DFT results

1. tetragonal Al1 Cu2 Te4 Tl1 in I-42m, tetragonal: HISS+SOC theoretical smallest direct gap 0.449 eV
2. L12 FePd3, pressure: 7.5 GPa: GGA-PBEsol density of states within about 0.2 eV of the Fermi level 0.930 states/eV per atom, mean Fermi velocity 2.977 10⁵ m/s, spin polarisation near the Fermi level -49.09 %, largest spin moment on one atom 3.290 μB [experiment: FePd3 (Pm-3m) at ambient pressure: ordered moment 2.86 μB (for Fe, ordered alloy, neutron diffraction)]
3. monoclinic Ge1 La4 P1 Te2 in P2/m, monoclinic: WC volume 31 Å³ per atom
4. Cs2TeN2 in R-3m: HSE06 formation energy -0.7 eV per atom
5. trigonal As1 O6 Sb1 Sr1 in P312, trigonal: optPBE-vdW elastic constant C33 116.4 GPa, elastic constant C44 43.01 GPa, Poisson's ratio (Hill average) 0.284, longitudinal speed of sound in a polycrystal 5.826 km/s, transverse speed of sound in a polycrystal 3.200 km/s, elastic Debye temperature 440.4 K
6. hexagonal Fr1 In1 Te2 in P63/mmc, hexagonal: GGA-PBEsol lowest optical phonon at the zone centre (negative if imaginary) 24.38 cm⁻¹
7. triclinic Pd1 Pt2 Se8 Sn1 in P-1, triclinic: r2SCAN+D3(BJ) density 7.798 g/cm³, mean distance to the nearest neighbour 2.530 Å, lattice constant a 6.599 Å, lattice constant b 6.634 Å, lattice constant c 7.488 Å, mean distance from Pd to its 6 nearest neighbours 2.534 Å
8. N1 Ti1, biaxial ε_∥ = -1%, (111) plane: GGA-PBEsol lowest optical phonon at the zone centre (negative if imaginary) 545.3 cm⁻¹
9. hexagonal Ni1 Si1 Zr1 in P-62m, hexagonal: r²SCAN theoretical band gap 0.0 eV
10. LiYSe2 in P3m1: WC hole mass (harmonic mean over directions) 0.446 m_e
11. LiFeZr2O6 in R3: MACE-MPA-0 (machine-learned potential) elastic constant C44 47.42 GPa, Poisson's ratio (Hill average) 0.313, longitudinal speed of sound in a polycrystal 6.521 km/s, transverse speed of sound in a polycrystal 3.403 km/s, elastic Debye temperature 495.7 K
12. rhombohedral B1 Nb2 in R3m, rhombohedral, in the unit cell of Zr2B: SevenNet-l3i5 (machine-learned potential) lowest optical phonon at the zone centre (negative if imaginary) 48.71 cm⁻¹